crystal  symmetry  theory  theoretical bandgap [eV]
trigonal Cd₃MgSe₃Te  P3m1  PBEsol  0.3